Computed values

* CoZr<sub>2</sub>Si<sub>2</sub> [C2/m]: DFT-r2SCAN elastic shear modulus 106 GPa, modulus of elasticity in tension 261 GPa